Simulation summary

crystal, case, method, d(N–Sn) at the defect [angstrom]
bixbyite indium(III) oxide, "substitutional N on the O site neighboring substitutional Sn on the In site, charge state 0, C1 symmetry", PBEsol at r2SCAN's lattice, 2.074